- cubic TiPd2In in Fm-3m: PET-OMAD-S (machine-learned potential) bulk modulus K 151 GPa
- tetragonal ScPt5Si in P4/mmm: PBEsol bulk modulus K 229 GPa
- rhombohedral Hf2AlC in R3m: PET-OMAD-S (machine-learned potential) bulk modulus K 125 GPa
- orthorhombic PtNiCu2Al4 in Pmmm: PBEsol bulk modulus K 158 GPa